CaRuPtSi2 [I-4m2] by TM -> reflectance R at λ = 589 nm 53.84 %, 589 nm refractive index 2.701, extinction coefficient at 589 nm 3.116, 193 nm refractive index 1.865, extinction coefficient at 193 nm 1.761
Ga3Al2P4Sb [R3m] by LAK -> m_e* 0.23 m0
orthorhombic YCu2Si [Cmcm, #63] by vdW-DF3-opt2 -> V/N 16.0 Å^3/atom
triclinic C4H5Cl3O3 [P-1, #2], external pressure of 6 GPa by HSE06+D3 -> calculated lowest direct band-gap energy E_dir 6.113 eV, directionally averaged hole effective mass (harmonic mean) 2.564 m0
tetragonal ScAgGe2 [P4/nmm, #129] by BEEF-vdW -> density of electronic states g(E) within roughly 0.2 eV on either side of the Fermi level 0.492 states/eV per atom
Li2CdSTe [P3m1] by DD-RSH-CAM -> calculated lowest direct band-gap energy E_dir 2.655 eV
cubic Fe11Si5 [Pm-3m, #221] by PBEsol+SOC -> net magnetic moment μ 0.77 Bohr magnetons per atom
cubic W3Pt [Pm-3n, #223] by PET-OMat-S (machine-learned potential) -> V/N 16.0 Å^3/atom